DFT results

1. AlBNP (P3m1), under an applied pressure of 5 GPa: GGA-PBE elastic modulus C33 416.4 GPa, elastic modulus C44 80.53 GPa
2. ScLa2InO6 (R3): MACE-MPA-0 (machine-learned potential) lowest zone-centre optic mode frequency (negative when imaginary) 104.2 1/cm
3. SnO (P6_3mc): r²SCAN (remark: doubtful: it includes the strain energy of another functional's geometry) ΔE (vs. Cmce phase) 411.6 meV/atom
4. Co2Ni2Cu4Al7 (P3m1), (0001)-plane biaxial strain: -2.4%: GGA-PBE average volume per atom 13.7 Å3/atom